Computed values

formula & symmetry & theory & depth of the self-trapped electron's level [eV] & electron self-trapping energy [eV] & self-trapping energy of an electron on a metal or metalloid [eV] \\
\hline
BaSnS$_3$ & Pnma & DFT-r2SCAN & 0.53 & 0.11 & 0.11 \\